Calculated properties

* Ge2As2Te5 in P-3m1, at 1.5 GPa: rev-vdW-DF2 ΔV/V -3.056 %